When TiPtGa (P6₃/mmc) is calculated with r²SCAN, the logarithmic volume derivative of the magnetic moment is 4.86 and the bulk modulus −V(∂P/∂V) is 159 GPa.

We ran r2SCAN+rVV10 on GeSeS (Pmm2) and found that its energy above the convex hull is 50 meV per atom, its cohesive energy (E_coh) is 3.58 eV atom⁻¹ and its volumetric mass density is 4.19 g/cm3. Measurements on GeSeS (β) find a density of 3.6 g/cm³ (phase obtained by shock compression).

When LiLu2IrO6 (P21/c) is calculated with r²SCAN, the number of 2p electrons per oxygen atom in filled states is 4.9 and the oxygen 2p band centre (filled states only, valence band top at zero) is -3.70 eV.

When NaCrP₂S₆ (P2₁/c) is calculated with r²SCAN, the separation of the two highest valence bands in the VBM spin channel is 0.00 eV.

When Ti₃MnCo₂ (P4/mmm) is calculated with r²SCAN, the reflectance at a wavelength of 450 nm is 56 %, the reflectance at a wavelength of 550 nm is 55 %, the reflectance at a wavelength of 633 nm is 53 % and the reflectance at a wavelength of 650 nm is 54 %.

When Gd₂TeI₂ (R3̄m) is calculated with r2SCAN+rVV10, the ⟨V_Bader⟩(Gd) is 19.8 Å3, the ⟨V_Bader⟩(Te) is 38.8 Å3 and the ⟨V_Bader⟩(I) is 47.6 Å3.

When NbNi₄Rh (F4̄3m) is calculated with r2SCAN + SOC, the spin magnetization μ₀M is 0.31 T.

We ran r²SCAN on CsLa(SeO₃)₂ (C2/c) and found that its number of 4p electrons per selenium atom in filled states is 2.1, its selenium 4p band centre (filled states only, valence band top at zero) is -4.57 eV, its number of 2p electrons per oxygen atom in filled states is 4.8 and its oxygen 2p band centre (filled states only, valence band top at zero) is -2.28 eV.